compound & space group & theory & result \\
\hline
SnTe & P6$_{3}$/mmc, #194 & LDA & density of states within about 0.2 eV of the Fermi level 0.209 states/eV per atom; mean Fermi velocity 7.104 10⁵ m/s \\
ordered Rb$_{2}$Zr$_{0.5}$Ti$_{0.5}$As$_{2}$ & I222, #23 & PBEsol & hole mass (harmonic mean over directions) 0.312 m_e; shear modulus (Hill average) 7.82 GPa; Young's modulus (Hill average) 20.94 GPa; Poisson's ratio (Hill average) 0.338; longitudinal speed of sound in a polycrystal 2.919 km/s \\